First-principles data

formula & symmetry & method & density of electronic states g(E) within roughly 0.2 eV on either side of the Fermi level [states/eV per atom] \\
\hline
NbZr$_2$Te$_2$ & I4/mmm, No. 139 & vdW-DF2 & 0.635 \\